Computed values

[PBEsol] α-cristobalite SiO2(101) with 4.9 single silanols per nm², band of the Si-O stretch of OH bonded to Ru and Si (mixed with the bend of CH bonded to two C and Ru; one mode per cell) at the reacting site after the step O-H* + RuCp2 → O-Ru(C5H5)* + CpH, 1.6 nm² cell (remark: the product may have lower forms): d_avg of the bonds involved in the stretching mode = 1.671 Å
[PBEsol] β-Si3N4(0001) (NH2: 6.0 nm⁻², NH: 6.0 nm⁻²), band of the free N-H stretch of hydrogen-bonded NH2 bonded to Hf and Si (the higher in wavenumber of 2 such; one mode per cell) at the reacting site before the step N-H* + N-Hf(NH2)3* → (N)2Hf(NH2)2* + NH3 (earlier: HfCl4 binds at N-H and loses Cl as HCl, then NH3 replaces the grafted group's Cl with NH2, releasing HCl (three times)), cell area 1.5 nm²: d_avg of the bonds involved in the stretching mode = 1.021 Å
[rev-vdW-DF2] bare Ru(0001), band of the Ta-Cl stretch of Cl bonded to Ta (one mode per cell) at the reacting site after the step TaCl5 → TaCl4* + Cl*, 1.0 nm² cell (remark: the product may have lower forms): d_avg of the bonds involved in the stretching mode = 2.305 Å
[rev-vdW-DF2] bare Al(111) surface, band of the antisymmetric Al-N stretch of N bonded to two Al and two C (mixed with the skeletal bend at N bonded to two Al and two C; one mode per cell) at the reacting site after the step SiMe3* → SiMe2* + Me* (earlier: SiMe3(NMe2) dissociates at its bond to NMe2), cell area 1.1 nm² (remark: the product may have lower forms): d_avg of the bonds involved in the stretching mode = 2.016 Å
[rev-vdW-DF2] otherwise H-covered Ge(110), band of the symmetric Ge-B stretch of BH2 bonded to two Ge (one mode per cell) at the reacting site after the step B2H6(g) → BH3* + BH3(g) (at two bonded surface atoms (bare Ge and bare Ge)), 1.4 nm² cell (remark: the product may have lower forms): d_avg of the bonds involved in the stretching mode = 2.301 Å
[PBEsol] bare Mo(110) surface, band of the Al-C stretch of CH3 bonded to Al (one mode per cell) at the reacting site after the step AlHMe2 → AlMe2* + H*, cell area 1.1 nm² (remark: the product may have lower forms): d_avg of the bonds involved in the stretching mode = 1.961 Å
[rev-vdW-DF2] hydroxylated (001)-oriented monoclinic HfO2 surface with 7.6 × 10¹⁴ bridging OH/cm², band of the Hf-O stretch of OH bonded to three Hf (mixed with the symmetric Hf-O stretch of OH bonded to two Hf; the higher in wavenumber of 2 such; one mode per cell) at the reacting site before the step O-H* + O-HfCl3* → (O)2HfCl2* + HCl (earlier: HfCl4 binds at O-H and loses Cl as HCl; one surface proton had also moved), cell area 1.1 nm²: d_avg of the bonds involved in the stretching mode = 2.133 Å
[r2SCAN+rVV10] amorphous InGaZnO4 with 6.9 OH per nm², band of the antisymmetric Ga-O stretch of OH bonded to Ga and W (mixed with the skeletal bend at W bonded to four F and three O; symmetric W-O stretch of OH bonded to Ga and W; one mode per cell) at the reacting site after the step O-WF5* + H2O → O-WF4(OH)* + HF (earlier: WF6 binds at O-H and loses F as HF), 1.2 nm² cell (remark: one small patch, and a learned potential made the glass; the product may have lower forms): d_avg of the bonds involved in the stretching mode = 1.954 Å, Cartesian force constant of the bonded pair projected onto the bond axis = 7.3 eV/Å², proportion of the band due to the named motion = 42 %
[PBEsol] bare Rh(111), band of the symmetric Mo-O stretch of O bonded to Mo and Rh (one mode per cell) at the reacting site before the step MoO2Cl* → MoO2* + Cl* (earlier: MoO2Cl2 dissociates at its bond to Cl), 1.0 nm² cell: d_avg of the bonds involved in the stretching mode = 1.765 Å
[PBEsol] bare Cu(110) surface, band of the symmetric N-C stretch of CH3 bonded to N (one mode per cell) at the reacting site after the step SiMe3(NMe2) → SiMe3* + NMe2*, cell area 1.1 nm² (remark: the product may have lower forms): d_avg of the bonds involved in the stretching mode = 1.457 Å
[PBEsol] bare Ir(111), band of the symmetric C-H stretch of CH2 bonded to C and Ir (mixed with the antisymmetric C-H stretch of CH3 bonded to C; one mode per cell) at the reacting site before the step ZnEt* → Zn* + Et* (earlier: ZnEt2 dissociates at its bond to Et), 1.0 nm² cell: d_avg of the bonds involved in the stretching mode = 1.105 Å
[rev-vdW-DF2] α-Al2O3(0001) (hydroxylated, bridging OH: 15.3 nm⁻²), band of the symmetric Al-O stretch of O bonded to three Al (mixed with the rock of CH3 bonded to Al; one mode per cell) at the reacting site after the step O-SiMe3* + AlMe3 → O-AlMe2* + SiMe4 (earlier: SiMe3(NMe2) binds at O-H and loses NMe2 as HNMe2), cell area 1.4 nm² (remark: the product may have lower forms): d_avg of the bonds involved in the stretching mode = 1.816 Å